DFT results

r2SCAN+rVV10 gives YInGa2I6 (yttrium indium gallium iodide) (space group R3) a calculated energy band gap of 2.06 eV.